## bixbyite yttrium sesquioxide, palladium interstitial migration, path: the lowest for long-range travel, charge +2
DFT-PBEsol results
remark: a change of spin could lower the barrier; the supercell may bias an open shell's anisotropy; not checked against measurements
lowest slope of migration energy vs. tensile biaxial strain in the (001) plane among hop orientations: -73 meV/%
maximum ∂Em/∂ε_biax over orientations, (001) plane, tensile strain positive: 21 meV/%
lower limit over orientations of the slope of hopping barrier versus tensile strain, uniaxial loading along [110]: -77 meV/%
maximum strain derivative of the migration barrier over orientations, uniaxial stress along [110] (tensile strain positive): 55 meV/%

## alpha-quartz germanium(IV) oxide, carbon–vacancy pair moving on the oxygen sublattice, path: the lowest for long-range travel, charge 0
DFT-r2SCAN results
remark: a rival form or path lies close; the supercell may bias an open shell's anisotropy; not checked against measurements
rate of change of the diffusion barrier with equibiaxial tensile strain in the (001) plane: 15 meV/%
lower limit over orientations of the slope of hopping barrier versus tensile strain, uniaxial loading along [100]: 0 meV/%
maximum strain derivative of the migration barrier over orientations, uniaxial stress along [100] (tensile strain positive): 12 meV/%

## sinoite (disilicon dinitride oxide), vanadium interstitial migration, path: the lowest for long-range travel along one line, charge +2
DFT-HSE06 results
remark: a rival form or path lies close; the supercell may bias an open shell's anisotropy; not checked against measurements
rate of change of the diffusion barrier with equibiaxial tensile strain in the (001) plane: -102 meV/%
strain derivative of the migration barrier for uniaxial stress along [100] (tensile strain positive): 16 meV/%

## rutile tin(IV) oxide, cobalt interstitial migration, path: the lowest for long-range travel along one line, charge +3
DFT-r2SCAN results
remark: a change of spin could lower the barrier; the supercell may bias an open shell's anisotropy; not checked against measurements
rate of change of the diffusion barrier with equibiaxial tensile strain in the (001) plane: -72 meV/%
strain derivative of the migration barrier for uniaxial stress along [100] (tensile strain positive): -14 meV/%